Calculated properties

| Compound | Symmetry | Case | Method | Remark | Result |
|---|---|---|---|---|---|
| Ag2AuIn | P4/mmm | - | AM05 | - | volume per atom 17.7 A^3/atom |
| HfMg₅ | P2/m, monoclinic | - | HSE06 | - | calculated VBM–CBM gap 0.00 eV |
| Ca₃LaFe₄C₄ | I4mm, tetragonal | (100) plane strained biaxially by -0.5% | HISS | - | DOS within ~0.4 eV of EF 0.316 states/eV per atom; strain energy 0.524 meV/atom; average of the two in-plane principal stresses (tension taken as positive) -1.054 GPa |
| In₂PtAg | P4/mmm, tetragonal | - | SCAN+rVV10 | - | volume per atom 18.1 A^3/atom |
| Ag₂HgSiS₃Se | Cm, monoclinic | - | PBEsol | - | bulk modulus K 59 GPa |
| AlS | P6₃/mmc, hexagonal | under 6 GPa pressure | r2SCAN+D3(BJ) | - | lowest zone-center optical phonon frequency (negative if imaginary) 54.89 1/cm |
| HfPt₂Se₅Te | P3m1, trigonal | (0001) plane strained biaxially by -0.8% | HISS | - | calculated direct band gap 1.528 eV |
| ordered PbSe₀.₈Te₀.₂ | R3m, rhombohedral | - | r²SCAN | - | ΔHf -0.51 eV/atom |
| TiTaNi | Fmmm, orthorhombic | - | EAM (force field) | without LO-TO splitting | highest-frequency Γ mode without LO–TO splitting 326 1/cm |
| ordered MgNi₂As₁.₅P₀.₅ | Amm2, orthorhombic | - | r²SCAN | - | ΔHf -0.38 eV/atom |
| AuCd₅ | P6̄2m, hexagonal | - | AM05 | - | DOS within ~0.2 eV of EF 0.204 states/eV per atom |
| Ba₂Cd₃Ge | R3̄m, rhombohedral | - | AM05 | - | volume per atom 27.4 A^3/atom |